First-principles data

* hydroxylated (111) surface of bixbyite-type In2O3 with a bridging OH coverage of 3.4 nm⁻², In atom (in C2H6InO; bonded to O and C, and to 2 O of the surface) of the adsorbed product of the step O-InMe2* + H2O2 → O-InMe(OMe)* + H2O (earlier: InMe3 binds at O-H and loses Me as CH4), 0.56 nm⁻² coverage: HSE06 ΔSCF on r2SCAN+rVV10 geometries (remark: not checked against measurements; the product may have lower forms) In 3d5/2 core-level shift vs. In bonded to 3 C in gas-phase TMIn -1.24 eV